First-principles data

optB88-vdW gives a neutral missing gallium atom (VGa) (site 2 of 2) in intermetallic Ba2InGa3 (Fmmm) (24-atom simulation cell, with respect to the elemental phases) (remark: doubtful: it includes the strain energy of another functional's geometry) a ΔE_f of 1.53 eV. DFT (r2SCAN) predicts that gallium incorporated on the boron sublattice (GaB) (5-fold site) in strontium rhodium boride Sr3Rh8B6 (Fmmm) (1/12 substitution) has a DOS within ~0.4 eV of E_F of 0.270 states/eV per atom. DFT (r2SCAN) predicts that the (101) surface of Nb4AlB (P4/mcc) (3.9 Å film) has a WF of 3.87 eV. hybrid DFT (HSE06) gives neutral hydrogen at an interstitial site (H(i)) in intermetallic Au2Bi3 (P63/mmc) (supercell of 30 atoms, under gold-rich conditions) (remark: doubtful: it includes the strain energy of another functional's geometry) a ΔE_f of 0.91 eV. hybrid DFT (HSE06) predicts that gold incorporated on the iron sublattice (AuFe) in CuAl2-type Fe2B (1/16 substitution) has a DOS within ~0.4 eV of E_F of 0.286 states/eV per atom, a near-E_F spin polarization of -12.40 %, a net spin magnetization integrated over the cell of 39.02 Bohr magnetons and a largest on-site spin moment of 2.962 Bohr magnetons. hybrid DFT (HSE06) predicts that WHfTeS3 (Cm) has a DOS within ~0.4 eV of E_F of 0.376 states/eV per atom. DFT-PBEsol predicts that the (110) surface of antifluorite Li2S (Fm-3m) (16.0 Å film) has a mean nearest-neighbour (NN) spacing of 2.418 Å, a vertical distance between the film's topmost and bottommost nuclei of 13.93 Å and a minimum nearest-neighbour distance of 2.371 Å. hybrid DFT (HSE06) predicts that the (110) surface of intermetallic Ca5Ag (P4/mmm) (10.6 Å thick) (remark: doubtful) has a DOS within ~0.2 eV of E_F of 0.945 states/eV per atom. DFT-PBEsol gives the barium strontium germanide Ba2SrGe6 (Immm) a lowest optical phonon frequency at Γ (imaginary shown as negative) of 40.29 cm^-1. optB88-vdW gives the (110) surface of Sr3Au4Cu2 (C2/m) (8.3 Å film) a DOS within ~0.2 eV of E_F of 0.379 states/eV per atom. DFT (r2SCAN) predicts that the (100) surface of La5Se4S (I4/mmm) (8.5 Å thick) has a WF of 2.28 eV. PET-MAD-S 1.6 (machine-learned potential) predicts that the neutral copper self-interstitial (Cu(i)) in copper fluoride CuF3 (Im-3) (supercell of 32 atoms, under fluorine-rich conditions) has a ΔE_f of 3.23 eV.